When EuNbO3 (space group Pm-3m) is calculated with GGA-PBEsol, the net magnetic moment is 1.4 μB per atom.
We ran GGA-PBE on Ba2Sr2MoRuO8 (space group Amm2) (+2% biaxial strain in the (001) plane) and found that its longest distance from Mo to its first shell of neighbours is 2.050 Å and its strain normal to the (001) plane is -1.300 %.
When tetragonal NaCuHgTe2 (space group P-4m2, #115) is calculated with PET-OMat-S (machine-learned potential), the formation energy is -0.2 eV per atom.
When tetragonal YOBiS2 (space group P4/nmm, #129) is calculated with r²SCAN+D3(BJ) (remark: doubtful: the k-points may have missed a band edge, or a crossing of bands), the computed band gap is 1.0 eV.
When orthorhombic Hf3Si3N8 (space group Imm2, #44) (at 8 GPa) is calculated with DFT-LDA, the mean electron effective mass is 0.91 electron masses.
When a freestanding sheet of Sn2VSe6 (+3% biaxial strain in its plane) is calculated with GGA-PBE, the mean distance to the nearest neighbour is 2.617 Å, the height between the outermost atoms is 3.211 Å, the shortest distance from Se to its first shell of neighbours is 2.504 Å and the longest distance from Se to its first shell of neighbours is 2.833 Å.
We ran GGA-PBE on orthorhombic Mg3HgS2Se2 (space group Pmm2, #25) and found that its volume is 26 Å³ per atom.
When orthorhombic SnGe2O6 (space group C222, #21) is calculated with PBE+D3, the computed band gap is 2.4 eV.
When monoclinic PdNi3Ag2Sn2 (space group Pm, #6) (+1.5% biaxial strain in the (010) plane, other dimensions held) is calculated with GGA-PBE, the density of states within about 0.2 eV of the Fermi level is 0.612 states/eV per atom, the energy relative to the unstrained cell is 5.054 meV/atom and the mean in-plane stress, positive in tension is 3.465 GPa.
When rhombohedral ZrTiN2 (space group R-3m, #166) (at 5 GPa) is calculated with PBE+SOC, the computed band gap is 0.0 eV.
We ran non-SCC DFTB+LJ (tight binding) on h-boron nitride (space group P63/mmc, #194) (-2.4% biaxial strain in the (0001) plane) (remark: doubtful) and found that its hole mass (harmonic mean over directions) is 0.861 m_e.
When orthorhombic Li5Cl4Br (space group Immm, #71) (at 10 GPa) is calculated with GGA-PBEsol, the longest distance from Br to its first shell of neighbours is 2.493 Å and the change in volume is -17.65 %.